{"compound": "amorphous In-Zn mixed oxide with a molar In-to-Zn ratio of 1:5", "system": "O atom (bonded to 1 In and 4 Zn; 3.24 Å from the defect) at interstitial H (charge +1; as a hydroxyl; nearest metals Zn at 2.3 Å, Zn at 2.4 Å, In at 2.5 Å, In at 2.7 Å and Zn at 2.9 Å)", "method": "HSE06 on r²SCAN geometries", "remark": "such values missed their lab check; a learned potential made the glass; the sign means little, as η is near 1", "nuclear quadrupole coupling constant C_Q of ¹⁷O [MHz]": -2.82}
{"compound": "reactant complex of the gas-phase oxidative addition Ru(acac)2(CO) + SiH2Cl2 → RuH(SiHCl2)(acac)2(CO)", "system": "singlet; acac: acetylacetonate", "method": "r²SCAN-D4//ωB97X-D3(BJ)", "remark": "not checked against measurements", "ΔH_298 with respect to the isolated reactants [kJ/mol]": -47.2}
{"compound": "baddeleyite (zirconium(IV) oxide)", "system": "Au_Zr center, charge -2, spin 1/2, about C1 symmetry, nucleus: O with 4 Zr at 2.11 to 2.28 Å, 4.49 Å from the atom with the most spin", "method": "PBEsol on HSE06 geometries", "¹⁷O isotropic hyperfine coupling constant [MHz]": -4.86, "electron–nuclear dipolar coupling constant T for ¹⁷O (A∥ = A_iso + 2T) [MHz]": -2.00, "eQV_zz/h at the ¹⁷O nucleus [MHz]": -0.73, "spin-up minus spin-down electron count in the atom's Voronoi cell [electrons]": 0.013}
{"compound": "Ti2N (dititanium nitride)", "space_group": "P4_2/mnm, No. 136", "system": "diffusion of interstitial S, parallel to [001], the direction of highest diffusivity, in S2 gas at 1 bar, treated as a dilute solid solution with no compound phases, at equilibrium S replaces one N and pushes it off its site", "method": "PBEsol + harmonic transition-state theory on rescaled r²SCAN geometries and vibrations", "remark": "not checked against measurements; the lowest interstitial has a host atom off its site, which may take a high barrier to reach; in the undisturbed crystal it would dissolve less, bind to vacancies more strongly and perhaps move faster; one saddle of the network is mostly a move of host atoms, with an assumed prefactor; reaching this path from the most stable site may cost more; beyond the dilute limit, so only a formal value", "log10 permeability in atoms/(m·s) at 100 °C": 21.7, "log10 permeability in atoms/(m·s) at 400 °C": 19.5, "log10 permeability in atoms/(m·s) at 800 °C": 18.6}
{"compound": "the aqueous cleavage of the Si-Ge bond of SiH2(GeH3)-GeH3 (a cluster model of SiGe) by F⁻", "system": "no further explicit waters, etchant at 1 mol/L, associative path", "method": "LC-ωPBE-D3(BJ)/SMD//B3LYP-D4", "remark": "this method missed its lab check; no saddle was found, so a constrained structure stands in for it; with so few waters the separated reactants lie too high, so the etchant seems too reactive", "free energy of the Si–F bond-forming transition state TS1 relative to the isolated reactants at 25 °C [kJ/mol]": 24.8, "ΔG of TS2 vs. separated reactants (Si–Ge cleavage, 25 °C) [kJ/mol]": 21.2}
{"compound": "OH-terminated amorphous InGaZnO4 (6.9 OH nm⁻²)", "system": "reaction O-InEt2* + H2O → O-InEt(OH)* + C2H6 (co-reactant's ligand exchange; following O-H* + InEt3 → O-InEt2* + C2H6; the grafted In is bonded to two O of the surface), lateral cell size 1.16 nm²", "method": "transition-state theory on HSE06-D3(BJ)//r²SCAN+rVV10", "remark": "r2SCAN+rVV10 missed its lab check on barriers; one patch of a glass that a learned potential made; other bonds change too; the barrier may be largely the molecule's release from another site", "log10 of the rate constant (s⁻¹) for reaction from the adsorbed state at 300 °C": 1.2, "log10 of the rate constant (s⁻¹) for reaction from the adsorbed state at 400 °C": 2.8}
{"compound": "the reaction H2O* → OH* + H* on Ir(211) precovered with 9.1 O per nm²", "system": "1.09 nm² cell", "method": "r²SCAN+rVV10//rev-vdW-DF2", "remark": "the same calculation in rev-vdW-DF2 missed its lab check on clean surfaces' barriers; the layer rearranges into a lower form than its reference; the layer rearranges into a higher form than its reference, and a lower one may exist; the layer has a lower arrangement that the search missed; the search may have missed a lower arrangement of the layer", "reverse barrier height, E_b,rev, from products at infinite separation on the surface [eV]": 0.81}
{"compound": "gas-phase dissociative ionization e⁻ + MnCp(CO)(PH3) → Mn(CO)(PH3) + Cp⁺ + 2 e⁻", "method": "r²SCAN-D4//ωB97X-D3(BJ)", "remark": "not checked against measurements; a ground state's spin is unsure", "0 K thermochemical threshold energy [eV]": 11.84}
{"compound": "substitutional Cl_Ti at the coincidence-site interface of C54-structure TiSi2(001) with TiN(111) terminated by N", "system": "area per solute 1.38 nm², commensurate at 7:19 surface cells, twist angle of 4.2°, in-plane strains of -3.1% and -3.6% in TiN, lattice axes labelled a < b < c", "method": "r2SCAN", "remark": "this method missed its lab check; an idealized interface, with no sites tried inside the TiN; the fracture surfaces are metastable; a lower, rearranged form isn't counted; may depend strongly on the coverage; the host has moments that may be an artifact; the conductor would break within itself first", "Rice-Wang ΔW_sep per solute, solute retained on the cleaved TiSi2 surface (< 0 embrittling) [eV]": -4.62, "solute effect on work of separation, ΔW_sep per unit area, solute on the TiSi2 cleavage surface [J/m²]": -0.54}
{"compound": "rhombohedral LaAlO3", "space_group": "R-3c", "system": "Ca on La's site next to F on O's site, in its lowest form at each charge", "method": "HSE06", "remark": "rough, as the host's stress is far from linear; depends on the cell's size; not checked against measurements", "trace of the relaxation volume tensor for q = +1, E_F at the VBM [Å³]": -0.9, "Ω_rel for q = +1 with E_F at the conduction-band minimum [Å³]": -2.3}
{"compound": "rutile (titanium(IV) oxide)", "system": "Hg_Ti center, net spin moment: 0 μB for charge 0, 1 μB for charge -1, metastable defect configuration for charge -1", "method": "DD-r²SCAN", "remark": "one charge is never the lowest (negative U); depends on the cell's size; the host also self-traps holes; such values missed their lab check", "photon energy of vertical emission on hole capture at charge -1, if radiative [eV]": 2.35}
{"compound": "amorphous InGaZnO_x (In/Ga/Zn molar ratio 2/3/1)", "system": "O atom (neighbours Zn at 1.97 Å (which has 5 O), Ga at 1.98 Å (5 O), In at 2.24 Å (5 O), In at 2.41 Å (5 O)), sample 4, generated by quenching, no defect introduced", "method": "LAK ΔSCF on r²SCAN geometries", "remark": "not checked against measurements; a learned potential made the glass", "O 1s core-level binding energy shift relative to the O average in the defect-free film [eV]": -0.62}
{"compound": "freestanding (100)-oriented HfO2 thin film 4 cation layers thick, cut from the ferroelectric orthorhombic Pca2_1 phase", "system": "polar axis: c, adsorbed H2O: 2 per face, cell area: 25 Å²", "method": "HSE06 on r²SCAN+rVV10 geometries", "remark": "not checked against measurements; sensitive to the arrangement of H; the k-mesh can miss a band edge", "E_vac − E_CBM(bulk) averaged over both faces [eV]": 0.81}
{"compound": "reaction 2 Ni(iPr-amd)2(g) + SiHCl3(g) + 7 H2(g) → Ni2Si(s) + 4 CH3CH(CH3)NCHCH3(g) + 6 C2H4(g) + 3 HCl(g) + 4 NH3(g)", "system": "iPr-amd: N,N'-diisopropylacetamidinate", "method": "rev-vdW-DF2", "remark": "this method missed its lab check, putting depositions too far uphill", "ΔE_elec of reaction [eV]": 2.83, "ΔG at 200 °C with each gas at 1 bar [eV]": -3.49, "ΔG at 300 °C with each gas at 1 bar [eV]": -4.86, "ΔG at 400 °C with each gas at 1 bar [eV]": -6.18}
{"compound": "pristine GaN (10-10) facet", "system": "N atom (bonded to 2 C and Si, and to Ga of the surface) of intact adsorbed SiMe3(NMe2), adsorbed at an areal density of 1.01/nm²", "method": "r²SCAN ΔSCF on r²SCAN+rVV10 geometries", "remark": "its lab check passed, but had no case like this; at best metastable, as a reacted form is lower", "N 1s core ionization energy (relative to the vacuum level of the surface with no adsorbate, calibrated using one experimental peak) [eV]": 404.75, "N 1s binding energy shift relative to the substrate peak [eV]": 2.96, "N 1s BE shift from the substrate line (initial-state part only) [eV]": 1.94, "final-state (screening) contribution to the N 1s binding energy shift from the substrate line [eV]": 1.02}
{"compound": "O interstitial near the amorphous Al2O3/amorphous InGaZn4O7 interface", "system": "d = 0.1 Å from interface 1 into a-Al2O3, bonding: 2 O (q = +2), 2 Al + 3 Zn (q = -2)", "method": "HISS", "remark": "one site in one model; not converged with the cell's size; its depth differs with its charge; the same calculation in HSE06 missed its lab check", "U_eff (q = +1) [eV]": -1.01}
{"compound": "Pca2₁ Hf0.5Zr0.5O2 with 12.5% Gd on cation sites, compensated by vacancies on 3.12% of O sites", "system": "coherent with the (001) plane of the polar phase at +2% biaxial strain, in its own most stable orientation, one SQS supercell (Hf14Zr14Gd4O62)", "method": "LDA", "remark": "not checked against measurements", "shortest axis of the pseudocubic unit cell [Å]": 4.982, "intermediate pseudocubic lattice parameter [Å]": 5.144, "longest edge of the pseudocubic cell [Å]": 5.310}
{"compound": "ZnEt2 adsorbed on fluorinated hexagonal La2O3(0001), with 15.0 F per nm²", "system": "coverage 0.83 per nm², intact", "method": "HSE06-D3//r²SCAN+rVV10", "remark": "not checked against measurements; one of several forms of this termination; the surface is metastable, as it has a lower form", "E_slab+ads − E_slab − E_ads,free [eV]": -0.81}
{"compound": "ZnSe (zinc monoselenide)", "system": "Pb_Zn center, total magnetic moment 1 μB for q = +1 and 0 μB for q = 0", "method": "r2SCAN", "remark": "such values missed their lab check", "ΔE_rel at q = +1, initial geometry q = 0 [eV]": 0.26, "Huang–Rhys factor S for relaxation in charge state +1 from the geometry of charge state 0": 12, "energy of the effective phonon mode at charge +1, 1D configuration coordinate for the +1/0 transition [meV]": 19, "ΔE_rel at q = 0, initial geometry q = +1 [eV]": 0.29, "Huang–Rhys factor S for relaxation in charge state 0 from the geometry of charge state +1": 13, "energy of the effective phonon mode at charge 0, 1D configuration coordinate for the +1/0 transition [meV]": 20}
{"compound": "reactant complex (RC) of the protolysis Hf(OH)3F(g) + H2O(g) → Hf(OH)4(g) + HF(g)", "system": "calculated as a singlet", "method": "ωB97X-D3(BJ)", "H–F distance (bond formed in the reaction) [Å]": 3.54, "Mayer bond index of the H-F bond that the reaction creates": 0.00}
{"compound": "amorphous form of HfOF2", "system": "ligand transfer F* + Sn(acac)2 → acac* + SnF(acac), which hands acac to a top Hf atom (originally bonded to 6 F), A = 1.39 nm² per surface cell", "method": "r²SCAN+rVV10", "remark": "one site of one small amorphous model", "zero-point energy correction to the activation barrier, relative to the adsorbed state [eV]": -0.01, "difference in zero-point vibrational energy between the transition state and the separated reactants [eV]": -0.01, "zero-point correction to the adsorption energy before reaction [eV]": 0, "change in zero-point energy from the separated reactants to the separated products [eV]": 0.00}
{"compound": "amorphous In-Zn mixed oxide with a molar In-to-Zn ratio of 1:2", "system": "Zn atom (with a share of the trapped electrons; neighbours O at 2.09, 2.10 and 2.12 Å; nearest metal Zn at 2.61 Å; 1.65 Å from the defect) at an O vacancy holding one H (charge -1; as H on metal; the missing O was bonded to 4 Zn; nearest metals Zn at 1.6 Å, Zn at 1.6 Å, Zn at 1.8 Å, Zn at 2.1 Å and Zn at 3.3 Å)", "method": "r2SCAN", "remark": "such values missed their lab check; a learned potential made the glass; it may ionize in a larger cell; metals trap two of the electrons, and in HSE06 such forms are almost never as stable as charge +1; the sign means little, as η is near 1", "QCC C_Q for Zn-67 [MHz]": -9.3, "η_Q": 0.98}
{"compound": "N on O's site in amorphous In-Ga-Zn oxide (In:Ga:Zn = 3:1:1)", "system": "at an O site originally bonded to Zn at 1.92 Å, In at 2.06 Å, In at 2.08 Å", "method": "HSE06", "remark": "a learned potential made the glass; not checked against measurements, and a related check on crystals missed; a single hole may be bound too weakly; one site in one model; includes a lasting rearrangement of the glass", "trap depth E_c − E_t (1+/0) [eV]": 0.31, "trap level E_t − E_v (1+/0) [eV]": 1.84}
{"compound": "(2×1) O/W(110) surface (1/2 ML O in 3-fold hollows) with an additional 10.6 adsorbed Cl per nm²", "system": "A = 1.13 nm² per surface cell", "method": "r²SCAN+rVV10", "remark": "a rebuilt layer, which a real surface needn't reach; from a provisional projection", "ICOHP before modification, averaged over the intact back bonds between O and lifted surface W bound to 5 added Cl [eV]": -4.44, "average ICOHP(W–O) after modification over the back bonds that remain intact for a lifted surface W bound to 5 added Cl [eV]": -7.86}